First-principles data

Mn3SnP6O24 in P1, triclinic was studied in r2SCAN+U, where its magnetic moment per atom equals 0.0 Bohr magnetons per atom.
ZrTiCr2Fe2 in Cm was studied in r2SCAN meta-GGA, where its Drude plasma frequency equals 1.57 eV, its √⟨v_F²⟩ equals 1.63 ×10⁵ m/s, its ρ_0 × λ equals 36.1 ×10⁻¹⁶ Ω m², its min. plasma freq. equals 0.37 eV, its maximum plasma frequency equals 2.13 eV and its resistivity scaling figure of merit ρλ for the best axis equals 19.9 ×10⁻¹⁶ Ω m².
Within r2SCAN meta-GGA, Ag17Sr2 in R-3m, rhombohedral is found to have an interband contribution to ε_2 at 0.5 eV of 114, an interband contribution to ε_2 at 0.75 eV of 48, an interband contribution to ε_2 at 1 eV of 39, an interband contribution to ε_2 at 1.25 eV of 19, an interband contribution to ε_2 at 1.5 eV of 9.9 and an interband contribution to ε_2 at 2 eV of 4.2.
SnIn3Pt12 in P4/mmm, tetragonal was studied in r2SCAN meta-GGA, where its DOS at the Fermi level (SOC included) equals 0.53 per eV per atom.